Simulation summary

VASP (PBEsol with hybrid band edges) predicts that 10^20.7 cm⁻³ Zn-doped CuInSe2 from growth at 650 °C, Cu share 0.75 and anion share 1 (remark: a lower limit) has a log10 of the solubility per cm³ of 21.50.
HSE (33% exact exchange) defect and phase energies in mass action gives a sample of ZnTe with 10^20.65 Li and 10^20.6 Al dopant atoms per cubic centimeter that was grown at 1000 °C (anion share 1, hydrogen pressure 10^−1 bar) before annealing at 500 °C a log10 of the solubility per cm³ of 20.80 and a supersaturation of -0.0901 eV.
HSE (33% exact exchange) defect and phase energies in mass action gives zinc-doped GaP with a dopant concentration of 10^17.2 cm⁻³, annealed at 500 °C after growth at 500 °C, an anion share of 0 and a hydrogen partial pressure of 10^−2 bar a log10 of the solubility per cm³ of 16.46 and a supersaturation of 0.204 eV.
HSE with 33% exact exchange predicts that 10^18.5 cm⁻³ Li-doped CuGaSe2 from growth at 650 °C, Cu share 0.75 and anion share 1 (remark: a lower limit) has a log10 of the solubility per cm³ of 21.50.